First-principles data

Formula & Space group & Case & Functional & Remark & Result & observed \\
\hline
Ru$_3$Ca$_2$O$_8$ & C2/m & - & r2SCAN & - & density 5.11 g/cm³; energy above competing phases 35 meV/atom; cohesive energy 5.36 eV/atom & - \\
HgZn3Te4 & I-42m & - & r2SCAN & - & volume 30 Å³ per atom & - \\
Au$_2$BaSiS$_4$ & I222 & - & r2SCAN+rVV10 & - & volume 24 Å³ per atom & - \\
Ag$_2$MgSr & P6$_3$/mmc & - & r2SCAN & - & density 5.21 g/cm³; energy above competing phases 17 meV/atom; cohesive energy 2.54 eV/atom; states at Fermi level 0.45 per eV per atom & - \\
Sc$_4$Sb$_3$Te & P6$_3$/mmc & - & r2SCAN+rVV10 & - & bulk modulus 72 GPa & - \\
CrIr3 & P-6m2 & - & r2SCAN & - & density 18.89 g/cm³; energy above competing phases 170 meV/atom; cohesive energy 6.29 eV/atom; states at Fermi level 0.90 per eV per atom & - \\
BiO2 & C2/c & - & r2SCAN & - & net magnetic moment 0.0 μB per atom & - \\
Ca3Sn2O7 & Cmc21 & - & r2SCAN with the gap of HSE06, with independent particles & - & film's extinction coefficient k at 193 nm 0.32; film's refractive index n at 193 nm 2.21 & - \\
pyrochlore Ru$_2$Ca$_2$O$_7$ & - & (110) facet & r2SCAN & - & surface energy 1.3 J/m² & - \\
Pt$_2$RhBa$_6$ & Pnnm & - & r2SCAN with the coupling to phonons & - & Sommerfeld coefficient γ in r2SCAN 14.91 mJ/(mol K²) & - \\
Rb2MoO4 & C2/m & - & r2SCAN+rVV10 & - & formation energy -2.3 eV per atom & formation enthalpy = -1493.7 kJ/mol \\
K$_2$Te$_3$ & Cmc2$_1$ & - & DD-RSH-CAM with spin-orbit coupling & - & theoretical excess of the least direct gap over the band gap by DD-RSH-CAM 0.01 eV & - \\
Nb$_2$SbS$_2$ & P2$_1$/m & - & r2SCAN & - & bulk modulus 74 GPa & - \\
PdMnO$_4$ & Fdd2 & - & r2SCAN & - & formation energy -1.2 eV per atom & - \\
inverse spinel SnZn$_2$O$_4$ & Imma & - & Kwant, on bands from HSE06 with spin-orbit coupling & or more & tunnelling resistance at zero bias 5 log₁₀ of Ω cm² & - \\
MoBi$_2$O$_6$ & Cmce & - & r2SCAN & - & formation energy -1.7 eV per atom & - \\
Ruddlesden-Popper Sr3Mo2O7 & I4/mmm & - & Meep, on r2SCAN & - & contrast of the mask's dense lines 99.9 %; mask's difference in best focus between two pitches 15.8 nm & - \\
Lu$_2$Ba$_2$O$_5$ & Ima2 & - & r2SCANh & - & net magnetic moment 0.0 μB per atom & - \\
Au$_5$K & P6/mmm & - & r2SCAN, harmonic & - & root-mean-square displacement of Au along one axis at 298 K by r2SCAN 0.099 Å & - \\
CdAg$_2$GeTe$_4$ & I$\bar{4}$ & - & r2SCAN & - & density 5.85 g/cm³; energy above competing phases -5 meV/atom; cohesive energy 2.69 eV/atom & - \\
Pd$_3$Mg$_2$Sc$_3$ & P6$_3$/mcm & - & phonons alone in r2SCAN, at 300 K & - & mean free path of electrons at 300 K in r2SCAN, with any correction for spin-orbit coupling 2.8 nm; phonon-limited resistivity at 300 K 72.10 μΩ cm & - \\
TiIn$_2$O$_5$ & Pnma & nonmagnetic calculation & r2SCAN & - & volume 12 Å³ per atom & - \\
Zr$_3$NaTe$_6$ & P$\bar{3}$1m & spin-orbit: if heavy & the Boltzmann equation for a metal (on r2SCAN's electron-phonon coupling, with PBEsol's spin-orbit correction) & - & phonon-limited resistivity at 300 K 90.69 μΩ cm; phonon-limited resistivity at 300 K along the best direction in r2SCAN, with any correction for spin-orbit coupling 62.58 μΩ cm; ratio of the highest to the lowest resistivity by direction in r2SCAN, with any correction for spin-orbit coupling 14.27; mean free path of electrons at 300 K in r2SCAN, with any correction for spin-orbit coupling 4.6 nm; Drude lifetime of the electrons at 300 K in r2SCAN, with any correction for spin-orbit coupling 9.4 fs; resistivity at 300 K of a square wire 8 nm wide in r2SCAN, with any correction for spin-orbit coupling 84.9 μΩ cm & - \\
M'-type TaGdO$_4$ & - & - & HSE06 with independent particles & - & Abbe number on HSE06's bands 44.6; electronic permittivity by independent particles on HSE06's bands 4.06 & - \\